Calculations on TaAl (space group P63/mmc) with PET-MAD-S 1.6 (machine-learned potential) yield an atomic volume of 16.7 Å³ per atom.
With PET-MAD-S 1.6 (machine-learned potential), we obtain for a neutral Si interstitial in Sr2Pt4Al3Si (space group C222) (30-atom cell, from the pure elements) a formation enthalpy of 1.74 eV.